DFT results

## Sn$_{5}$Ni$_{5}$Zr$_{4}$Sc (R3m, no. 160), neutral Zr vacancy (site 4 of 4), calculated in a cell of 45 atoms
DFT-r2SCAN results
density of states within about 0.4 eV of the Fermi energy: 0.553 states/eV per atom

## Sn$_{2}$InPt$_{9}$ (P4/mmm, no. 123), neutral Pt vacancy (site 3 of 4), calculated in a cell of 24 atoms
rev-vdW-DF2 results
density of states within about 0.4 eV of the Fermi energy: 0.490 states/eV per atom

## AlWTi$_{2}$ (P4/mmm, no. 123)
DFT-HSE06 results
density of states within about 0.4 eV of the Fermi energy: 0.433 states/eV per atom

## BiSn$_{2}$AuNi$_{3}$ (P1, no. 1)
DFT (LDA) results
density of states within about 0.4 eV of the Fermi energy: 0.539 states/eV per atom

## Cu$_{3}$Pt (Pm$\bar{3}$m, no. 221), Ru incorporated on the Pt sublattice, 1 out of 8
DFT-HSE06 results
density of states within about 0.4 eV of the Fermi energy: 0.333 states/eV per atom
spin polarisation in the vicinity of the Fermi level: -15.22 %
net spin magnetisation per cell: 1.636 Bohr magnetons
largest atomic spin magnetic moment: 1.520 Bohr magnetons

## Rh$_{2}$Mg$_{2}$Sr (I4/mmm, no. 139), Ca incorporated on the Mg sublattice, 10% Ca-doped
HSE12s results
density of states within about 0.4 eV of the Fermi energy: 0.314 states/eV per atom

## ordered Sc$_{4.5}$Al$_{1.5}$N (P$\bar{3}$m1, no. 164), Cd incorporated on the Al sublattice (site 2 of 2), 1 out of 6
AM05 results
density of states within about 0.4 eV of the Fermi energy: 0.748 states/eV per atom

## PdMnP (P4/nmm, no. 129)
DFT-r2SCAN results
density of states within about 0.4 eV of the Fermi energy: 0.391 states/eV per atom
spin polarisation in the vicinity of the Fermi level: -31.86 %
largest atomic spin magnetic moment: 2.245 Bohr magnetons